wurtzite GaN (space group P63mc), Zn on Ga's site next to Zn on Ga's site, charge -1, spin 1/2, about Cs symmetry, nucleus: Ga with 4 N at 1.93 to 1.96 Å, 4.91 Å from the atom with the most spin, mean of 2 alike; PBEsol on HSE06 geometries (remark: the isotropic part lacks core polarization); isotropic hyperfine parameter a(⁶⁹Ga): -9.66 MHz; Ga-69 dipolar hyperfine constant A_dip (A∥ = A_iso + 2A_dip): 2.60 MHz
monoclinic gallium(III) oxide, nearest-neighbor In_Ga–Mg_Ga pair, charge +1, spin 1, on the Ga site with 6 O at a mean 2.00 Å and the Ga site with 6 O at a mean 2.00 Å, about C1 symmetry, nucleus: Ga with 4 O at 1.81 to 1.91 Å, 3.65 Å from the atom with the most spin; r²SCAN on HSE06 geometries (remark: the isotropic part lacks core polarization; in a test radical the isotropic part was over 25% off the all-electron value); isotropic hyperfine parameter a(⁶⁹Ga): -41.1 MHz; Ga-69 dipolar hyperfine constant A_dip (A∥ = A_iso + 2A_dip): 1.01 MHz
alpha-aluminum oxide (space group R-3c), nearest-neighbor Ga_Al–N_O pair, charge +2, spin 1/2, about C1 symmetry, nucleus: Ga with 5 O at 1.82 to 2.13 Å, part of the defect, 2.64 Å from the atom with the most spin; hybrid DFT (HSE06) (remark: the isotropic part lacks core polarization); isotropic hyperfine parameter a(⁶⁹Ga): -43.2 MHz; Ga-69 dipolar hyperfine constant A_dip (A∥ = A_iso + 2A_dip): 1.99 MHz
zinc-blende GaP (space group F-43m), Mg on Ga's site next to Zn on Ga's site, charge -1, spin 1/2, about Cs symmetry, nucleus: Ga with 4 P at 2.32 to 2.37 Å, 2.32 Å from the atom with the most spin, mean of 2 alike; PBEsol on HSE06 geometries (remark: probably depends on the cell's size; the isotropic part lacks core polarization); isotropic hyperfine parameter a(⁶⁹Ga): -23.2 MHz; Ga-69 dipolar hyperfine constant A_dip (A∥ = A_iso + 2A_dip): -0.86 MHz
gallium(III) arsenide, nearest-neighbor C_As–V_As pair, charge -1, spin 1/2, about C1 symmetry, nucleus: Ga with 3 As at 2.50 to 2.65 Å and 1 Ga at 2.84 Å, 3.51 Å from the atom with the most spin; PBEsol on HSE06 geometries (remark: this charge is never the stable one; the isotropic part lacks core polarization); isotropic hyperfine parameter a(⁶⁹Ga): 194 MHz; Ga-69 dipolar hyperfine constant A_dip (A∥ = A_iso + 2A_dip): 6.67 MHz
tetragonal rutile stannic oxide, nearest-neighbor Ga_Sn–N_O pair, charge -1, spin 1/2, about C2v symmetry, nucleus: Ga with 5 O at 1.98 to 2.04 Å and 1 N at 2.03 Å, part of the defect, 2.03 Å from the atom with the most spin; DD-PBE0 on HSE06 geometries (remark: the isotropic part lacks core polarization); isotropic hyperfine parameter a(⁶⁹Ga): -96.7 MHz; Ga-69 dipolar hyperfine constant A_dip (A∥ = A_iso + 2A_dip): -1.27 MHz